Computed values

| Formula | System | Functional | Result |
|---|---|---|---|
| 2H-aluminium nitride | magnesium-vacancy pair (MgAl–VN), Q = +1, S = 1/2, point group ~Cs | r²SCAN on HSE06 geometries | net spin on all the Al atoms 0.56 electrons; net spin on all the Mg atoms 0.14 electrons; net spin on all the N atoms 0.29 electrons |
| θ-aluminium oxide | magnesium-for-aluminum substitution (MgAl), charge +1, spin 1, on the Al site with 6 O at a mean 1.93 Å, about Cs symmetry | PBEsol on HSE06 geometries | net spin on all the Al atoms -0.03 electrons; net spin on all the Mg atoms -0.01 electrons; net spin on all the O atoms 2.03 electrons |